Calculated properties

crystal  case  method  remark  result
C interstitial solute at the 86° (8 9̄ 1 5)/(4 3̄ 1̄ 1̄5) asymmetric GB in hcp-Ru  rank 1 among 84 sites, lowest MLIP energy first, solute density 0.97 nm⁻²  r²SCAN + Landauer transport  this method missed its lab check on pure metals' clean boundaries  change in specific resistance relative to the clean grain boundary 0.010 fΩ m²; resistance-area product 0.824 fΩ m²; 1 − T̄ for electrons incident from the (8 9̄ 1 5) grain (T̄ = mean transmission probability) 54.5 %; 1 − T̄ for electrons incident from the (4 3̄ 1̄ 1̄5) grain (T̄ = mean transmission probability) 60.4 %; area-normalised Landauer conductance, G/A 0.6976 ×10¹⁵ S/m²
O at the asymmetric 35.4° grain boundary (1 -4 1)/(-11 -4 5) (Σ27) in bcc Mo  lowest-energy configuration found, 6.33 solute atoms/nm²  PBEsol + Landauer transport  the same calculation in r2SCAN missed its lab check on pure metals' clean boundaries; the solute changed the boundary's structure  change in specific resistance relative to the clean grain boundary 0.258 fΩ m²; resistance-area product 1.17 fΩ m²; 1 − T̄ for electrons incident from the (1 4̄ 1) grain (T̄ = mean transmission probability) 59.8 %; 1 − T̄ for electrons incident from the (1̄1 4̄ 5) grain (T̄ = mean transmission probability) 59.2 %; area-normalised Landauer conductance, G/A 0.5101 ×10¹⁵ S/m²
interstitial C at the Σ11 (113)[1-10] symmetric tilt grain boundary in fluorite CoSi2  2.13 solute atoms/nm²  r²SCAN + Landauer transport  this method missed its lab check on pure metals' clean boundaries; may not be converged  change in specific resistance relative to the clean grain boundary 0.37 fΩ m²; resistance-area product 2.35 fΩ m²; mean reflection coefficient for electrons 65.4 %; area-normalised Landauer conductance, G/A 0.2779 ×10¹⁵ S/m²
C at the Σ5 (310)[001] symmetric tilt grain boundary in fcc Rh  solute in interstitial positions, 1.09 per nm² of boundary area  LAK + Landauer transport  the same calculation in r2SCAN missed its lab check on pure metals' clean boundaries; may not be converged  change in specific resistance relative to the clean grain boundary 0.005 fΩ m²; resistance-area product 0.507 fΩ m²; mean reflection coefficient for electrons 54.7 %; area-normalised Landauer conductance, G/A 1.078 ×10¹⁵ S/m²
Sc at the Σ5 (210)[001] symmetric tilt grain boundary in fcc Ir  substituting for Ir, 1.21 solute atoms per nm²  LAK + Landauer transport  the same calculation in r2SCAN missed its lab check on pure metals' clean boundaries; may not be converged  change in specific resistance relative to the clean grain boundary 0.073 fΩ m²; resistance-area product 0.558 fΩ m²; mean reflection coefficient for electrons 53.0 %; area-normalised Landauer conductance, G/A 0.9496 ×10¹⁵ S/m²
Al on the Ni site at the Σ3 (111)[11̄0] symmetric tilt grain boundary of CsCl-type NiAl  3.52 solute atoms/nm²  r²SCAN + Landauer transport  this method missed its lab check on pure metals' clean boundaries; may not be converged  change in specific resistance relative to the clean grain boundary 0.222 fΩ m²; resistance-area product 0.921 fΩ m²; mean reflection coefficient for electrons 49.9 %; area-normalised Landauer conductance, G/A 0.5420 ×10¹⁵ S/m²
Zn on the Ru site at the Σ3 (112)[11̄0] symmetric tilt grain boundary of CsCl-type RuAl  4.59 solute atoms/nm²  PBEsol + Landauer transport  the same calculation in r2SCAN missed its lab check on pure metals' clean boundaries; the solute changed the boundary's structure; may not be converged  change in specific resistance relative to the clean grain boundary 1.03 fΩ m²; resistance-area product 1.65 fΩ m²; mean reflection coefficient for electrons 69.4 %; area-normalised Landauer conductance, G/A 0.4191 ×10¹⁵ S/m²
interstitial nitrogen impurity in an asymmetric Σ75 coincidence boundary of fcc copper, (3 4̄ 0)/(2 1̄1 10), 52.2°  rank 47 among 90 sites, lowest MLIP energy first, solute density 1.04 nm⁻²  r²SCAN + Landauer transport  this method missed its lab check on pure metals' clean boundaries; may depend on the cell's size  change in specific resistance relative to the clean grain boundary 0.12 fΩ m²; resistance-area product 0.316 fΩ m²; mean reflection coefficient for electrons 26.9 %; area-normalised Landauer conductance, G/A 0.8532 ×10¹⁵ S/m²
P substituting for Si at the (110) twin boundary in MnP-type NiSi  1.47 solute atoms per nm²  LAK + Landauer transport  the same calculation in r2SCAN missed its lab check on pure metals' clean boundaries; may not be converged  change in specific resistance relative to the clean grain boundary 0 fΩ m²; resistance-area product 1.19 fΩ m²; mean reflection coefficient for electrons 41.6 %; area-normalised Landauer conductance, G/A 0.3496 ×10¹⁵ S/m²
W replacing Ti at the (011) twin boundary of C54-type TiSi₂  3.53 solutes/nm², a < b < c setting  PBEsol + Landauer transport  the same calculation in r2SCAN missed its lab check on pure metals' clean boundaries; the solute hardly binds there; the solute's site lies off the boundary plane; may not be converged  change in specific resistance relative to the clean grain boundary 0.567 fΩ m²; resistance-area product 1.35 fΩ m²; mean reflection coefficient for electrons 45.2 %; area-normalised Landauer conductance, G/A 0.3348 ×10¹⁵ S/m²